Calculated properties

When Ca2 O4 Sn1 (Pbam) is calculated with r2SCAN+rVV10, the magnetic moment is 0.00 μB per atom.

We ran HSE06 with spin-orbit coupling on Al1 Cu2 In1 Se4 (I4̄) and found that its m*_DOS,e (n side) is 0.18 m0 and its theoretical smallest vertical gap relative to the band gap Eg is 0.00 eV.

When C1 Sc2 (R3̄m) is calculated with r2SCAN meta-GGA, the mass per unit volume is 3.18 g/cc, the E_coh is 5.80 eV atom⁻¹ and the total DOS at the Fermi energy is 0.544 per eV per atom.

We ran r2SCAN+U on Mg2SiO4 (Fd-3m) and found that its high-frequency dielectric constant is 2.90, its lowest optical phonon frequency is 209 1/cm, its highest Γ-point phonon frequency including LO–TO splitting is 976 1/cm and its negative-permittivity bandwidth in the 770–1250 cm⁻¹ range is 161.7 1/cm.

When alpha-CdIn₂Se₄ is calculated with r2SCAN+rVV10, the magnetic moment is 0.00 μB per atom.

We ran r2SCAN meta-GGA on cubic Laves phase CaPt₂ and found that its mass per unit volume is 12.78 g/cc, its energy relative to competing phases is -99 meV atom⁻¹, its E_coh is 5.50 eV atom⁻¹ and its total DOS at the Fermi energy is 0.68 per eV per atom.

When Cs2 Mg3 Te4(001) (Ibam) is calculated with r2SCAN+rVV10, the VBM depth below vacuum is 3.23 eV.

We ran r2SCAN meta-GGA on Co7 Fe9 (Pm3̄m) and found that its proportion of the positive part of the thermal expansion coefficient α at 300 K cancelled by phonons with Grüneisen parameter γ < 0, from the r2SCAN functional is 0.00 % and its fully quasi-harmonic mean linear thermal expansivity at T = 300 K computed with r2SCAN is 8.7 ppm/K.

When Ba1 In2 S2 Te2 (Cccm) is calculated with r2SCAN meta-GGA, the formation energy per atom is -1.12 eV atom⁻¹.

When Pd2GaTe (P21/c) is calculated with r2SCAN+rVV10, with independent particles, the k_film(365 nm) is 2.46 and the film n at 365 nm is 2.29.

When Y4MnS7 (Cm) is calculated with time-dependent r2SCAN, the TDDFT principal electron energy-loss peak position is 19.3 eV.

When Ga2 Sr1 Te4(131) (Cccm) is calculated with r2SCAN meta-GGA, the surface formation energy is 0.30 J/m2.

We ran r2SCAN+rVV10 on Au1 Cu1 Si1 Te4 Zn1(100) (I4̄) and found that its surface formation energy is 0.55 J/m2.

When cubic Laves phase ZrFe₂ is calculated with phonons alone in PBEsol, with the spins held in order, at 300 K, the phonon-limited electron mean free path at 300 K is 5.8 nm and the ρph(300 K) is 25.85 μΩ-cm.

When Ga4 Mn3 Ni9 (Pm3̄m) is calculated with r2SCAN+DMFT at 600 K with a fixed double counting, the resistivity change with the assumed scattering rate scaled by 0.1 is 42 %, the thermoelectric power factor S²σ of the paramagnetic phase at 600 K from DMFT is 0.4 μW/(cm K²) and the paramagnetic DMFT electronic thermal conductivity at 600 K is 18.4 W/m·K.

We ran Boltzmann equation in the hybrid HSE06 on Bi2 Mg2 Sr1 (P3̄m1) (temperature: 300) and found that its average κL at 300 K (HSE06, BTE) is 4.67 W/m·K, its HSE06-BTE phonon thermal conductivity at 300 K, minimised over all directions is 4.53 W/m·K, its ratio of κL along the most conductive direction to that along the least conductive at 300 K (Boltzmann transport, HSE06) is 1.05, its HSE06-BTE average phonon linewidth normalized by frequency at 300 K is 1.02 % and its fractional contribution of the wave-like channel to κph at T = 300 K (BTE, HSE06 force constants) is 1.02 %.

When Fe5 Ni2 (I4/mmm) is calculated with Meep, on r2SCAN, the 248 nm extinction ratio as a wire-grid polarizer is 21.6 dB and the transmittance of the wire-grid polariser at a wavelength of 248 nm is 49 %.

We ran r2SCAN meta-GGA on B2 ScIr(211) and found that its surface formation energy is 2.27 J/m2.

When rock-salt HgS is calculated with r2SCAN meta-GGA, the magnetic moment is 0.00 μB per atom.

We ran r2SCAN meta-GGA on O10 Ru3 Sr2(100) (C2) and found that its VBM depth below vacuum is 4.24 eV.

When Al1 N1 Zr3 (Cmcm) is calculated with anisotropic Eliashberg theory in r2SCAN, the Tc (anisotropic Eliashberg, r2SCAN, any SOC correction included) is 0.3 K.

We ran r2SCAN+rVV10, from the optical spectrum on Ir7 Pt1 (Fm3̄m) and found that its intraband plasma energy ħω_p is 9.36 eV.

When the (110) surface of LiCrSi2O6 (C2/c) is calculated with r2SCAN+U, the VBM depth below vacuum is 6.26 eV.

When Fe3 Ni2(112̄0) (R3̄m) is calculated with r2SCAN meta-GGA, the surface formation energy is 2.19 J/m2.